DFT results

1. B2Mg2PdRh5 [P4/mbm]: DFT (r2SCAN) Rh–B nearest-neighbor distance 2.11 Å, Mg–B nearest-neighbor distance 2.67 Å, Rh–Pd nearest-neighbor distance 2.67 Å
2. YCr6Si6 [Amm2]: DFT (r2SCAN) shortest Si–Si distance 2.39 Å, shortest Cr–Cr distance 2.46 Å, Cr–Si nearest-neighbor distance 2.47 Å, Y–Si nearest-neighbor distance 2.84 Å